Computed values

Calculations on the gas-phase reaction Sb(NHtBu)3 → Sb(NH2)(NHtBu)2 + Me2C=CH2 with transition-state theory on r2SCAN-D4//PBE0-D3(BJ) (remark: not checked against measurements) yield a log10 of the high-pressure rate constant in s⁻¹ (200 °C) of -15.6, a log10 of the high-pressure rate constant in s⁻¹ (300 °C) of -10.6 and a log10 of the high-pressure rate constant in s⁻¹ (400 °C) of -7.0.
Calculations on a surface Al atom (bonded to 4 N; 1.8 Å below the surface's top heavy atom; one of 12 alike) of AlN(0001) with NH3 adsorbed on a quarter of the first-layer Al atoms and NH2 on all the others with r2SCAN ΔSCF on r2SCAN+rVV10 geometries (remark: its lab check passed, but had no case like this; the slab has an unscreened polarization field; the slab's own field lowers the top's lines by roughly 0.55 eV against the substrate's) yield a core-level Al 2p3/2 binding-energy shift (relative to the substrate's own line) of -0.36 eV and an initial-state part of the Al 2p3/2 shift (relative to the substrate's own line) of -0.54 eV.
Calculations on the reaction Si-H + HBr → Si-Br + H2 of one molecule with one Si-H bond in amorphous silicon nitride with 20 at.% incorporated H (SiN:H, simulated as Si44N62H26) (site-averaged over 3 representative bonds) with r2SCAN+rVV10 (remark: this method missed its lab check on reaction energies; the glass is a bond-switching model; many such bonds gave no path) yield a reaction energy (from the free gas and the empty glass, with the by-product removed to the gas, negative if favourable) of 0.02 eV.
Calculations on the reaction P=O + NH3 → P(NH2)-OH of one molecule with one P=O bond in borophosphosilicate glass with three B and two P to 14 Si (modelled as Si28B6P4O75) (at one 1.46 Å bond picked for a low product, with the attacked P bonded to 4 O, and the double bond's O to 1 P) with r2SCAN+rVV10 (remark: this method missed its lab check on reaction energies; the glass is a bond-switching model; other bonds change too) yield a reaction energy (from the free gas and the empty glass, negative if favourable) of -0.26 eV.
Calculations on the surface reaction H2O(ads) + Cl(ads) → HCl(ads) + OH(ads) on Ni/Si-terminated NiSi(111) with rev-vdW-DF2 (remark: this method missed its lab check; the top lies below the separated reactants or products) yield an activation barrier from the separately adsorbed reactants of 0.44 eV.
Calculations on the Zn + Sr system (two neutral atoms in free space) (lowest electronic state found, relative to the separated-atom limit) with scalar-relativistic Hartree-Fock (remark: not checked against measurements) yield an interaction energy (0.6 Å apart) of 1036.3 eV, an interaction energy (0.7 Å apart) of 570.2 eV, an interaction energy (0.8 Å apart) of 329.1 eV, an interaction energy (0.9 Å apart) of 201.7 eV, an interaction energy (1 Å apart) of 129.8 eV and an interaction energy (1.1 Å apart) of 86.40 eV.
Calculations on O-site N in amorphous In-Zn mixed oxide ([In]:[Zn] = 5:1) (in place of an O atom that had two Zn neighbors at 1.86 and 1.98 Å and one In neighbor at 2.04 Å) with HISS (remark: a learned potential made the glass; not checked against measurements, and a related check on crystals missed; one site in one model) yield a transition level below conduction band (+1/-1) of 0.34 eV and a transition level above valence band (+1/-1) of 2.47 eV.
With LDA, we obtain for a rutile-based superlattice of TiO2 and SiO2 layered parallel to the (101) plane (alternating slabs of 1 and 1 cation planes, no applied stress, P21, directions indexed on the ideal rutile cell) (remark: the same calculation in r2SCAN+rVV10 missed its lab check; the cell is polar, so this may be a frozen ferroelectric's response; undoped rutile TiO2 comes out much too soft) a soft-mode frequency along a of 119 cm-1, a soft-mode frequency along b of 108 cm-1, a soft-mode frequency along c of 211 cm-1, a soft-mode share of the ionic permittivity along a of 0.76, a soft-mode share of the ionic permittivity along b of 0.66 and a soft-mode share of the ionic permittivity along c of 0.40.